Calculated properties

Crystal	System	Method	Remark	Result
SiO$_2$ on Si$_{0.75}$Ge$_{0.25}$(001) with the in-plane lattice parameter of the Si$_{0.75}$Ge$_{0.25}$ fixed to that of Si	Si dangling bond (backed by two Si and one Ge, a model of the Pb1 centre) near the interface, 1.0 Å into the Si0.75Ge0.25 from interface 1, total charge 0, reaction: Si-H → bare Si + H in a nearby bond	RPBE + transition-state theory with a kT/h prefactor	one path at one site in one model; the same calculation in HSE06 missed its lab check	order of magnitude, log10(k/s⁻¹), of the forward rate with zero-point vibrational energy correction at 125 °C -16.9; order of magnitude, log10(k/s⁻¹), of the forward rate with zero-point vibrational energy correction at 400 °C -4.5; decadic logarithm of the ZPVE-corrected rate constant of the reverse reaction in s⁻¹ at 125 °C 6.9; decadic logarithm of the ZPVE-corrected rate constant of the reverse reaction in s⁻¹ at 400 °C 9.6
regular O atom near the interface of HfO2/SiO2 on Si(001)	1.3 Å into the amorphous SiO2 from interface 4, the lower (001) face of Si against SiO2, total charge +1, reaction: H in a bond of the channel → H on the interface's O	HSE06 + transition-state theory with a kT/h prefactor	one path at one site in one model; not checked against measurements	order of magnitude, log10(k/s⁻¹), of the forward rate with zero-point vibrational energy correction at 125 °C -11.1; order of magnitude, log10(k/s⁻¹), of the forward rate with zero-point vibrational energy correction at 400 °C -1.0; decadic logarithm of the ZPVE-corrected rate constant of the reverse reaction in s⁻¹ at 125 °C -6.6; decadic logarithm of the ZPVE-corrected rate constant of the reverse reaction in s⁻¹ at 400 °C 1.6
near-interfacial V_O in an amorphous Al$_2$O$_3$/InGaZnO$_4$ bilayer, both layers amorphous	6.4 Å into the amorphous InGaZnO4 from interface 1, total charge 0, reaction: the O vacancy + H2 → 2 H on its cations	r2SCAN+rVV10 + transition-state theory with a kT/h prefactor	one path at one site in one model; an end point may not be fully relaxed; more than one step, with one saddle converged; not checked against measurements	order of magnitude, log10(k/s⁻¹), of the forward rate with zero-point vibrational energy correction at 125 °C -4.9; order of magnitude, log10(k/s⁻¹), of the forward rate with zero-point vibrational energy correction at 400 °C 2.6
unsaturated As bond with As, Ga and In back-bonds, one each, near the interface of Al$_2$O$_3$ on As-terminated In$_{0.5}$Ga$_{0.5}$As(001)	1.4 Å into the In0.5Ga0.5As from interface 2, the lower As-terminated (001) face of In0.5Ga0.5As against Al2O3, total charge 0, reaction: As-H → bare As + H on a nearby anion	RPBE + transition-state theory with a kT/h prefactor	one path at one site in one model; not checked against measurements	order of magnitude, log10(k/s⁻¹), of the forward rate with zero-point vibrational energy correction at 125 °C 6.7; order of magnitude, log10(k/s⁻¹), of the forward rate with zero-point vibrational energy correction at 400 °C 9.5
normal near-interface C-C bond in model 4 of the polar-face SiO$_2$/4H-SiC stack	1.1 Å into the 4H-SiC from interface 1, the Si face, (0001), of 4H-SiC against SiO2, total charge +1, reaction: among the atoms of C-H-C, a step that breaks C-H and forms C-C and O-H	HISS + transition-state theory with a kT/h prefactor	one path at one site in one model; a more direct path may be much lower; not checked against measurements	order of magnitude, log10(k/s⁻¹), of the forward rate with zero-point vibrational energy correction at 125 °C -6.2; order of magnitude, log10(k/s⁻¹), of the forward rate with zero-point vibrational energy correction at 400 °C 1.8
V_O near the a-SiO$_2$/a-InGaZnO$_4$ interface, model 2	1.8 Å into the amorphous SiO2 from interface 2, total charge 0, reaction: the O vacancy + H2 → 2 H on its cations	r2SCAN + transition-state theory with a kT/h prefactor	one path at one site in one model; not checked against measurements	order of magnitude, log10(k/s⁻¹), of the forward rate with zero-point vibrational energy correction at 125 °C -8.7; order of magnitude, log10(k/s⁻¹), of the forward rate with zero-point vibrational energy correction at 400 °C 0.4; decadic logarithm of the ZPVE-corrected rate constant of the reverse reaction in s⁻¹ at 125 °C -10.5; decadic logarithm of the ZPVE-corrected rate constant of the reverse reaction in s⁻¹ at 400 °C -0.7
near-interfacial V_O in an amorphous Al$_2$O$_3$/In$_3$GaZn$_2$O$_8$ bilayer, both layers amorphous	1.4 Å into the amorphous Al2O3 from interface 2, total charge 0, reaction: the O vacancy + H2 → 2 H on its cations	RPBE + transition-state theory with a kT/h prefactor	one path at one site in one model; the reactants have a lower arrangement; not checked against measurements	order of magnitude, log10(k/s⁻¹), of the forward rate with zero-point vibrational energy correction at 125 °C 4.3; order of magnitude, log10(k/s⁻¹), of the forward rate with zero-point vibrational energy correction at 400 °C 8.0
near-interfacial V_O in an amorphous Al$_2$O$_3$/InGa$_3$Zn$_2$O$_8$ bilayer, both layers amorphous	0.7 Å into the amorphous Al2O3 from interface 1, total charge 0, reaction: the O vacancy + H2 → 2 H on its cations	RPBE + transition-state theory with a kT/h prefactor	one path at one site in one model; the reactants have a lower arrangement; not checked against measurements	order of magnitude, log10(k/s⁻¹), of the forward rate with zero-point vibrational energy correction at 125 °C 8.9; order of magnitude, log10(k/s⁻¹), of the forward rate with zero-point vibrational energy correction at 400 °C 10.8
O dangling bond (backed by one Ge) near the interface of GeO2 on Ge(001)	5.0 Å into the amorphous GeO2 from interface 2, total charge 0, reaction: O-H → bare O + H on a nearby anion	HISS + transition-state theory with a kT/h prefactor	one path at one site in one model; not checked against measurements	order of magnitude, log10(k/s⁻¹), of the forward rate with zero-point vibrational energy correction at 125 °C -13.1; order of magnitude, log10(k/s⁻¹), of the forward rate with zero-point vibrational energy correction at 400 °C -2.2
intact Al–O bond near the amorphous HfO$_2$/amorphous Al$_2$O$_3$ interface	0.3 Å into the amorphous Al2O3 from interface 2, total charge 0, reaction: Al-O + H2O → Al-OH + H-O	RPBE + transition-state theory with a kT/h prefactor	one path at one site in one model; not checked against measurements	order of magnitude, log10(k/s⁻¹), of the forward rate with zero-point vibrational energy correction at 125 °C 1.4; order of magnitude, log10(k/s⁻¹), of the forward rate with zero-point vibrational energy correction at 400 °C 6.3
a Si dangling bond (backed by three Si) near the interface of SiO2 on Si(001)	0.7 Å into the Si from interface 2, total charge 0, reaction: Si• + H2 → Si-H + H	r2SCAN + transition-state theory with a kT/h prefactor	one path at one site in one model; the released atom ends up bonded, not free; an end point may not be fully relaxed; more than one step, with one saddle converged; the same calculation in HSE06 missed its lab check	order of magnitude, log10(k/s⁻¹), of the forward rate with zero-point vibrational energy correction at 125 °C -0.6; order of magnitude, log10(k/s⁻¹), of the forward rate with zero-point vibrational energy correction at 400 °C 5.2; decadic logarithm of the ZPVE-corrected rate constant of the reverse reaction in s⁻¹ at 125 °C 1.7; decadic logarithm of the ZPVE-corrected rate constant of the reverse reaction in s⁻¹ at 400 °C 6.5
host O atom near the interface of a-HfO$_2$ on a-InGaZn$_4$O$_7$	5.5 Å into the amorphous HfO2 from interface 2, total charge +1, reaction: among the atoms of O-H, a step that breaks O-H, O-Hf, Hf-H and Hf-O and forms Ga-O, O-Hf, O-Hf, Hf-O, Hf-O, Hf-O and O-H	HSE06 + transition-state theory with a kT/h prefactor	one path at one site in one model; a more direct path may be much lower; an end point may not be fully relaxed; not checked against measurements	order of magnitude, log10(k/s⁻¹), of the forward rate with zero-point vibrational energy correction at 125 °C 10.0; order of magnitude, log10(k/s⁻¹), of the forward rate with zero-point vibrational energy correction at 400 °C 11.4; decadic logarithm of the ZPVE-corrected rate constant of the reverse reaction in s⁻¹ at 125 °C -7.1; decadic logarithm of the ZPVE-corrected rate constant of the reverse reaction in s⁻¹ at 400 °C 1.3
regular Si-O bond near the interface of HfO2/SiO2 on Si0.75Ge0.25(001) strained to Si	0.5 Å into the amorphous SiO2 from interface 1, the upper (001) face of Si0.75Ge0.25 against SiO2, total charge 0, reaction: Si-O + H2O → Si-OH + H-O	HISS + transition-state theory with a kT/h prefactor	one path at one site in one model; may include a change elsewhere in the stack; not checked against measurements	order of magnitude, log10(k/s⁻¹), of the forward rate with zero-point vibrational energy correction at 125 °C -21.3; order of magnitude, log10(k/s⁻¹), of the forward rate with zero-point vibrational energy correction at 400 °C -7.1
ordinary near-interface As–As bond in Al$_2$O$_3$/GaAs(001) (As-terminated substrate)	1.0 Å into the GaAs from interface 1, the upper As-terminated (001) face of GaAs against Al2O3, total charge 0, reaction: As-As + H2O → As-OH + H-As	r2SCAN + transition-state theory with a kT/h prefactor	one path at one site in one model; an end point may not be fully relaxed; more than one step, with one saddle converged; not checked against measurements	order of magnitude, log10(k/s⁻¹), of the forward rate with zero-point vibrational energy correction at 125 °C -6.6; order of magnitude, log10(k/s⁻¹), of the forward rate with zero-point vibrational energy correction at 400 °C 1.6; decadic logarithm of the ZPVE-corrected rate constant of the reverse reaction in s⁻¹ at 125 °C 8.1; decadic logarithm of the ZPVE-corrected rate constant of the reverse reaction in s⁻¹ at 400 °C 10.3
Si2N2O on Si(001)	Si dangling bond (backed by three Si, a centre of the Pb family) near the interface, 0.8 Å into the Si from interface 1, total charge 0, reaction: Si-H + H2O → Si-OH + H2	r2SCAN+rVV10 + transition-state theory with a kT/h prefactor	one path at one site in one model; the bonds that change differ from those named; not checked against measurements	order of magnitude, log10(k/s⁻¹), of the forward rate with zero-point vibrational energy correction at 125 °C -12.3; order of magnitude, log10(k/s⁻¹), of the forward rate with zero-point vibrational energy correction at 400 °C -1.8; decadic logarithm of the ZPVE-corrected rate constant of the reverse reaction in s⁻¹ at 125 °C -17.1; decadic logarithm of the ZPVE-corrected rate constant of the reverse reaction in s⁻¹ at 400 °C -4.6
Ge•(Si₂Ge) dangling bond near the relaxed Si$_{0.25}$Ge$_{0.75}$(001)/SiO$_2$ boundary	1.4 Å into the Si0.25Ge0.75 from interface 1, total charge 0, reaction: Ge• + H2O → Ge-OH + H	HISS + transition-state theory with a kT/h prefactor	one path at one site in one model; the released atom ends up bonded, not free; not checked against measurements	order of magnitude, log10(k/s⁻¹), of the forward rate with zero-point vibrational energy correction at 125 °C -5.7; order of magnitude, log10(k/s⁻¹), of the forward rate with zero-point vibrational energy correction at 400 °C 2.1; decadic logarithm of the ZPVE-corrected rate constant of the reverse reaction in s⁻¹ at 125 °C 0.1; decadic logarithm of the ZPVE-corrected rate constant of the reverse reaction in s⁻¹ at 400 °C 5.6
near-interfacial V_O in an amorphous La$_2$O$_3$/SiO$_2$ bilayer, both layers amorphous	6.1 Å into the amorphous La2O3 from interface 1, total charge +1, reaction: H in the O vacancy → the vacancy + H on a nearby anion	r2SCAN + transition-state theory with a kT/h prefactor	one path at one site in one model; a lower spin state wasn't relaxed; not checked against measurements	order of magnitude, log10(k/s⁻¹), of the forward rate with zero-point vibrational energy correction at 125 °C -16.1; order of magnitude, log10(k/s⁻¹), of the forward rate with zero-point vibrational energy correction at 400 °C -4.0; decadic logarithm of the ZPVE-corrected rate constant of the reverse reaction in s⁻¹ at 125 °C 8.4; decadic logarithm of the ZPVE-corrected rate constant of the reverse reaction in s⁻¹ at 400 °C 10.5
dangling bond on a silicon atom with two Si and one O nearest neighbors, in the vicinity of the HfO$_2$/Si(001) interface	0.6 Å into the Si from interface 2, the lower (001) face of Si against HfO2, total charge 0, reaction: Si• + H2 → Si-H + H	LC-ωPBE + transition-state theory with a kT/h prefactor	one path at one site in one model; the released atom ends up bonded, not free; the same calculation in HSE06 missed its lab check	order of magnitude, log10(k/s⁻¹), of the forward rate with zero-point vibrational energy correction at 125 °C 6.0; order of magnitude, log10(k/s⁻¹), of the forward rate with zero-point vibrational energy correction at 400 °C 9.1; decadic logarithm of the ZPVE-corrected rate constant of the reverse reaction in s⁻¹ at 125 °C 6.7; decadic logarithm of the ZPVE-corrected rate constant of the reverse reaction in s⁻¹ at 400 °C 9.5
O-vacancy defect near the interface between Al$_2$O$_3$ and Al$_{0.25}$Ga$_{0.75}$N(0001)	2.7 Å into the amorphous Al2O3 from interface 1, the Ga face, (0001), of Al0.25Ga0.75N against Al2O3, total charge +1, reaction: H in the O vacancy → the vacancy + H on a nearby anion	HISS + transition-state theory with a kT/h prefactor	one path at one site in one model; not checked against measurements	order of magnitude, log10(k/s⁻¹), of the forward rate with zero-point vibrational energy correction at 125 °C -19.4; order of magnitude, log10(k/s⁻¹), of the forward rate with zero-point vibrational energy correction at 400 °C -6.0; decadic logarithm of the ZPVE-corrected rate constant of the reverse reaction in s⁻¹ at 125 °C 10.0; decadic logarithm of the ZPVE-corrected rate constant of the reverse reaction in s⁻¹ at 400 °C 11.4
O-vacancy defect near the interface between Al$_2$O$_3$ and GaN(0001)	0.8 Å into the amorphous Al2O3 from interface 1, the Ga face, (0001), of GaN against Al2O3, total charge 0, reaction: the O vacancy + H2 → 2 H on its cations	r2SCAN+rVV10 + transition-state theory with a kT/h prefactor	one path at one site in one model; not checked against measurements	order of magnitude, log10(k/s⁻¹), of the forward rate with zero-point vibrational energy correction at 125 °C -1.7; order of magnitude, log10(k/s⁻¹), of the forward rate with zero-point vibrational energy correction at 400 °C 4.5; decadic logarithm of the ZPVE-corrected rate constant of the reverse reaction in s⁻¹ at 125 °C -12.9; decadic logarithm of the ZPVE-corrected rate constant of the reverse reaction in s⁻¹ at 400 °C -2.1
intact Zn–O bond near the amorphous HfO$_2$/amorphous InGa$_3$Zn$_2$O$_8$ interface	0.3 Å into the amorphous HfO2 from interface 1, total charge 0, reaction: Zn-O + H2O → Zn-OH + H-O	r2SCAN + transition-state theory with a kT/h prefactor	one path at one site in one model; not checked against measurements	order of magnitude, log10(k/s⁻¹), of the forward rate with zero-point vibrational energy correction at 125 °C -0.8; order of magnitude, log10(k/s⁻¹), of the forward rate with zero-point vibrational energy correction at 400 °C 5.0; decadic logarithm of the ZPVE-corrected rate constant of the reverse reaction in s⁻¹ at 125 °C 3.5; decadic logarithm of the ZPVE-corrected rate constant of the reverse reaction in s⁻¹ at 400 °C 7.6
unsaturated bond on a Ga atom bonded to three N atoms, close to the interface of Si$_3$N$_4$ on the polar faces of GaN	0.6 Å into the GaN from interface 1, the Ga face, (0001), of GaN against Si3N4, total charge 0, reaction: Ga• + H2 → Ga-H + H	r2SCAN+rVV10 + transition-state theory with a kT/h prefactor	one path at one site in one model; the released atom ends up bonded, not free; the H2 is bound to the site; not checked against measurements	order of magnitude, log10(k/s⁻¹), of the forward rate with zero-point vibrational energy correction at 125 °C 6.6; order of magnitude, log10(k/s⁻¹), of the forward rate with zero-point vibrational energy correction at 400 °C 9.4; decadic logarithm of the ZPVE-corrected rate constant of the reverse reaction in s⁻¹ at 125 °C -0.4; decadic logarithm of the ZPVE-corrected rate constant of the reverse reaction in s⁻¹ at 400 °C 5.3
V_O near the a-SiO$_2$/1L-MoS$_2$ interface	2.5 Å into the amorphous SiO2 from interface 1, total charge +1, reaction: Si-H-Si → Si-Si + H on a nearby anion	HISS + transition-state theory with a kT/h prefactor	one path at one site in one model; not checked against measurements	order of magnitude, log10(k/s⁻¹), of the forward rate with zero-point vibrational energy correction at 125 °C -24.9; order of magnitude, log10(k/s⁻¹), of the forward rate with zero-point vibrational energy correction at 400 °C -9.2
O vacancy near the interface of Hf$_{0.5}$Zr$_{0.5}$O$_2$/SiO$_2$ on Si(001)	0.1 Å into the amorphous Hf0.5Zr0.5O2 from interface 2, the first interface of SiO2 with Hf0.5Zr0.5O2, total charge 0, reaction: the O vacancy + H2 → 2 H on its cations	HISS + transition-state theory with a kT/h prefactor	one path at one site in one model; an end point may not be fully relaxed; not checked against measurements	order of magnitude, log10(k/s⁻¹), of the forward rate with zero-point vibrational energy correction at 125 °C 10.3; order of magnitude, log10(k/s⁻¹), of the forward rate with zero-point vibrational energy correction at 400 °C 11.6; decadic logarithm of the ZPVE-corrected rate constant of the reverse reaction in s⁻¹ at 125 °C -15.1; decadic logarithm of the ZPVE-corrected rate constant of the reverse reaction in s⁻¹ at 400 °C -3.4